Computed values

At the BSE on r2SCAN level, BrF6NO2 (space group C2/m) shows a linear dichroism of the N K edge of 23.199 Mb and a depth of the N K edge's first peak under the conduction band by the Bethe-Salpeter equation of 9.1 eV.
According to BSE on r2SCAN, BrF4NO (space group I4cm) has a linear dichroism of the N K edge of 25.456 Mb and a depth of the N K edge's first peak under the conduction band by the Bethe-Salpeter equation of 6.4 eV.
According to BSE on r2SCAN, F5H2NO (space group Pm) has a linear dichroism of the N K edge of 25.574 Mb and a depth of the N K edge's first peak under the conduction band by the Bethe-Salpeter equation of 6.6 eV.
According to BSE on r2SCAN, F6H3N (space group P1) has a linear dichroism of the N K edge of 18.280 Mb and a depth of the N K edge's first peak under the conduction band by the Bethe-Salpeter equation of 9.4 eV.
According to BSE on r2SCAN, FH4N (space group P6_3mc) has a linear dichroism of the N K edge of 0.678 Mb and a depth of the N K edge's first peak under the conduction band by the Bethe-Salpeter equation of 0.7 eV.
At the BSE on r2SCAN level, F5H2N (space group Cm) shows a linear dichroism of the N K edge of 17.268 Mb and a depth of the N K edge's first peak under the conduction band by the Bethe-Salpeter equation of 9.7 eV.
According to BSE on r2SCAN, BrH4N phase IV has a linear dichroism of the N K edge of 0.000 Mb and a depth of the N K edge's first peak under the conduction band by the Bethe-Salpeter equation of 1.0 eV.
At the BSE on r2SCAN level, Br2N2O4 (space group P-1) shows a linear dichroism of the N K edge of 20.091 Mb and a depth of the N K edge's first peak under the conduction band by the Bethe-Salpeter equation of 5.1 eV.
According to BSE on r2SCAN, F3N (space group P6_3mc) has a linear dichroism of the N K edge of 13.795 Mb and a depth of the N K edge's first peak under the conduction band by the Bethe-Salpeter equation of 9.3 eV.
According to BSE on r2SCAN, BF8N (space group P-43m) has a linear dichroism of the N K edge of 0.000 Mb and a depth of the N K edge's first peak under the conduction band by the Bethe-Salpeter equation of 7.8 eV.
At the BSE on r2SCAN level, BrCN (space group Pmmn) shows a linear dichroism of the N K edge of 14.990 Mb and a depth of the N K edge's first peak under the conduction band by the Bethe-Salpeter equation of 4.8 eV.